HISS gives oxygen vacancy (V_O) in amorphous indium aluminum zinc oxide with In:Al:Zn = 3:1:2 (remark: a learned potential made the glass; not checked against measurements; some of its traps are shallow in r2SCAN, and may ionise in a larger cell) a σ of ε(+2/0) over sites of 0.41 eV, a standard deviation of the (+2/0) charge transition level over sites, after any downhill hop in each charge state of 0.39 eV and a σ of the (+2/0) transition level over sites, same site for both charge states of 0.40 eV. HISS predicts that interstitial hydrogen in amorphous indium gallium magnesium oxide (In:Ga:Mg = 1:1:1) (remark: a learned potential made the glass; not checked against measurements) has an RMS deviation of the transition level E(+1/-1) from its site average (only the hydride considered at q = -1) of 0.18 eV. HSE06 (relaxed in HSE06) gives oxygen interstitial (O_i) in amorphous In-Zn oxide with In:Zn = 1:3 (remark: a learned potential made the glass; not checked against measurements, and a related check on crystals missed) a σ of ε(0/-2) over sites of 0.12 eV, a standard deviation over sites of the (0/-2) transition level above the valence band maximum of 0.14 eV and a standard deviation over sites of the (-1/-2) transition level above the valence band maximum of 0.21 eV.